Compound & Symmetry & Case & Theory & Remark & Result \\
\hline
YInAlN3 & Imm2 & - & DFT (LDA) & doubtful: it includes the strain energy of another functional's geometry & formation energy per atom -1.10 eV per atom \\
monoclinic BaB$_2$S$_4$ & Cc, monoclinic & +1.2% biaxial strain in the (100) plane & PBEsol+D3 & - & calculated bandgap energy 2.40 eV \\
cubic Mn3Ga & Fm-3m & no spin & WC & - & atomic volume 11.2 Å³/atom \\
tetragonal Sc$_2$Al$_2$Sn & P4/mbm, tetragonal & - & DFT-PBE & - & atomic volume 20.9 Å³/atom \\
trigonal Na$_4$PNI$_2$ & P3m1, trigonal & - & PET-MAD-S 1.6 (machine-learned potential) & - & lowest zone-center optical phonon frequency (negative if imaginary) 35.02 1/cm \\
orthorhombic MnVO$_4$ & Cmmm, orthorhombic & - & DFT-PBEsol & - & mean density of states in a window of roughly ±0.2 eV centred on E$_F$ 0.484 states/eV per atom; spin polarization near E$_F$ -27.77 %; largest on-site spin moment 2.588 μ_B \\
caesium silver indium chloride double perovskite & Fm-3m, cubic & -1% uniaxial strain along [111] & DFT-PBEsol & - & conduction-band effective mass 0.26 m0 \\
defect chalcopyrite CdAl$_2$Te$_4$ & - & +1.5% biaxial strain in the (001) plane & DFT (LDA) & - & ε$_{zz}$ (z normal to the (001) plane) -1.724 % \\